Simulation summary

Within RPBE, diffusion of the pair of substitutional P and a vacancy on Si sites along the (211) twin boundary in C11b WSi2 (remark: not checked against measurements) is found to have a segregation energy from the same defect in bulk WSi2 (negative if bound) of -0.53 eV.